ZrPtSi2 (No. 31)
functional: DFT (PBEsol)
density of states within about 0.2 eV of the Fermi energy: 0.285 states/eV per atom

Ba2HfReO6 (No. 123), +2.25% shear, axes [110] and [001]
functional: PW91
density of states within about 0.2 eV of the Fermi energy: 0.263 states/eV per atom
E_strain: 1.871 meV/atom
shear stress: 1.920 GPa

NbW6 (C2/m)
functional: PW91
density of states within about 0.2 eV of the Fermi energy: 0.387 states/eV per atom

Ni4GeSi3 (No. 6), uniaxial ε_[001] = +1.5%, ε⊥ = 0
functional: r²SCAN+rVV10
density of states within about 0.2 eV of the Fermi energy: 0.264 states/eV per atom

ZrSi2 (No. 70)
functional: r²SCAN+rVV10
density of states within about 0.2 eV of the Fermi energy: 0.307 states/eV per atom

CuBiTe2 (No. 166)
functional: DFT (PBEsol)
density of states within about 0.2 eV of the Fermi energy: 0.355 states/eV per atom
Fermi velocity averaged over the Fermi surface: 6.992 10⁵ m/s

TaMoS4 (No. 187)
functional: rev-vdW-DF2
density of states within about 0.2 eV of the Fermi energy: 0.394 states/eV per atom

CaZrPd2Pb (No. 65)
functional: rSCAN
density of states within about 0.2 eV of the Fermi energy: 0.478 states/eV per atom